First-principles data

Σ51 (117)[1-10] symmetric tilt grain boundary in diamond-cubic Si by DFT (r2SCAN) (remark: not checked against measurements) => work of cohesion of the perfect crystal across the grain-boundary planes 3.43 J m-2
monoclinic zirconium oxide, Zr vacancy (V_Zr), charge -3, spin 1/2, about C1 symmetry, nucleus: Zr with 7 O at 2.07 to 2.25 Å, 3.2 Å from the atom with the most spin by PBEsol on HSE06 geometries (remark: this charge is never the stable one; the isotropic part is numerically unsure by about 3 MHz; the isotropic part lacks core polarization) => isotropic hyperfine parameter a for zirconium-91 2.42 MHz
vacuum-separated Hf0.5Zr0.5O2 (100) slab containing 5 cation planes and constructed from the nonpolar orthorhombic structure (space group Pbcn), indices based on a 4.9 × 5.7 × 5.2 Å unit cell, layered Hf/Zr ordering, bare surfaces by r²SCAN+rVV10 (remark: not checked against measurements) => average cation Bader charge in cation layer 1 from the surface (averaged over both surfaces) 2.56 e, average cation Bader charge in cation layer 2 from the surface (averaged over both surfaces) 2.68 e, average cation Bader charge in cation layer 3 from the surface (averaged over both surfaces) 2.68 e
PtSi (Pnma), (001) surface, outer planes as cut: Pt/Pt/Si/Si at depths of 0.0/0.7/1.3/2.3 Å, axes: 5.7 × 3.6 × 6.0 Å by optB88-vdW//rev-vdW-DF2 (remark: not checked against measurements) => electron work function 5.21 eV [experiment: PtSi (Pnma): work function = 5.4 eV (300 K)]
hexagonal WC (tungsten monocarbide) (P-6m2, #187), randomly distributed H_C substitutional defects, c = 2.9/100 per lattice site, or 6% relative to C sites only by LDA on PBEsol geometries => electronic density of states at the Fermi energy, N(E_F) 0.25 states/(eV atom)
Ti-substituted Pbca Hf0.5Zr0.5O2 (antipolar orthorhombic), Ti/(all cations) = 6.25%, epitaxially strained to the (111) plane of the polar phase at +1% biaxial strain, in its own lowest-energy orientation, single Hf15Zr15Ti2O64 SQS by HSE06 on r²SCAN+rVV10 geometries (remark: not checked against measurements) => energy relative to the polar o-phase (Pca2_1) film 4.4 meV per formula unit
(101) face of alpha-cristobalite SiO2 carrying 4.9 hydroxyls per square nanometre as single silanols, C atom (in C8H13HfO; bonded to 3 H and Hf) of the adsorbed product of the step O-H* + Hf(MeCp)2Me(OMe) → O-Hf(MeCp)Me(OMe)* + MeCpH, θ = 0.61 nm⁻² by r²SCAN ΔSCF on r²SCAN+rVV10 geometries (remark: not checked against measurements; the product may have lower forms) => core-level C 1s binding-energy shift (relative to C bonded to 3 H and Hf in gaseous Hf(MeCp)2Me(OMe)) 0.43 eV, initial-state part of the C 1s shift (relative to C bonded to 3 H and Hf in gaseous Hf(MeCp)2Me(OMe)) 0.82 eV, final-state (screening) part of the C 1s shift (relative to C bonded to 3 H and Hf in gaseous Hf(MeCp)2Me(OMe)) -0.39 eV
the gas-phase dissociative ionization e⁻ + C2F3Br → CFBr⁺ + CF2 + 2 e⁻, parent molecule: bromotrifluoroethylene by PBE0-D3(BJ)//ωB97X-D3(BJ) => thermochemical threshold at 0 K 13.53 eV